DFT results

PBE predicts that an ultrathin sheet of platinum(IV) sulfide (PtS₂) in P-3m1 (3 layers thick) has an electron affinity of 4.8 eV.
SCAN predicts that a (100) slab of ordered Ga₀.₆Al₀.₄As in Imm2 (8.1 Å slab) has an electron affinity of 4.0 eV.